Formula; System; Method; Remark; ¹¹⁵In C_Q [MHz]; EFG asymmetry parameter η
low-density amorphous InGaZnO₄ (5.24 g/cm³); "In atom (bonded to 4 O and 1 H; to 5 O without the defect; 1.83 Å from the defect) at an O vacancy holding one H (charge +1; as H on metal; the missing O was bonded to 2 In and 2 Zn; nearest metals Zn at 1.7 Å, In at 2.3 Å, Zn at 2.4 Å, In at 2.8 Å and Zn at 4.3 Å)"; DFT-r2SCAN; "such values missed their lab check, which had only other elements; a learned potential made the glass; includes a lasting rearrangement of the glass"; -166; 0.85